First-principles data

monoclinic CdCu2GeTe3S (space group Cm), (1 3 0) slab, against: water; band alignment (HSE06, as a correction to r²SCAN+rVV10); HER driving force of conduction-band electrons at pH 7 from HSE06 -0.13 eV; HSE06 driving force for water oxidation at pH 7 -0.20 eV; min(HER margin, OER margin) at pH = 7 from HSE06 -0.20 eV